DFT results

Task: estimate the GGA-PBEsol result for CuZr2 [C2/m] (at 2.5 GPa).
Answer: calculated electronic band gap 0.00 eV
As measured, CuZr2 (I4/mmm) at ambient pressure has a band gap of 0 eV (a metal, no gap).